With r2SCAN meta-GGA, we obtain for interstitial Fe paired with interstitial H (Fe_i–H_i) in Si-I (charge +1, Cs symmetry, local vibrational mode: the 2nd highest of 2, mainly a stretch of Si-H) a KE(defect H)/KE(mode) of 0.98 and an angle of the mode eigenvector to a ⟨100⟩ axis at the defect's hydrogen atom of 20 degrees.